[RPBE on r2SCAN geometries] hafnium mononitride (HfN) (Fm-3m, no. 225), vacancy-mediated Zn diffusion, N-site substitutional–vacancy pair, vacancy also on the N site (remark: not checked against measurements; activation energies built on it missed their lab check): E_m (3D) = 3.25 eV, energy of the highest solute–vacancy exchange transition state above the lowest-energy solute–vacancy pair = 3.25 eV
[r2SCAN] Re2Al (I4/mmm), Al on Re's site paired with one Re vacancy (remark: this method missed its lab check on diffusion in compounds; a lower path may exist; uses lower magnetic states in which it wasn't relaxed): migration energy E_m (∥ c) = 4.43 eV, activation energy for diffusion along c (formation + migration), stoichiometric crystal at 300 °C = 7.49 eV
[HSE06 on r2SCAN geometries] hafnium diboride (HfB2) (P6/mmm, no. 191), diffusion of interstitial Ru (remark: not checked against measurements; a hybrid on so coarse a k-mesh is unreliable in a metal): activation energy for migration within the (001) plane = 2.81 eV
[PBEsol] the Cu adatom on Al-terminated θ-CuAl2(211), ideal cut, lowest-energy termination (remark: the same calculation in r2SCAN missed its lab check on pure metals' adatoms; a lower path may exist; this ideal face wouldn't be stable in equilibrium): hopping barrier along [-111] = 0.99 eV, E_m⊥, migration barrier perpendicular to the [-111] direction = 1.28 eV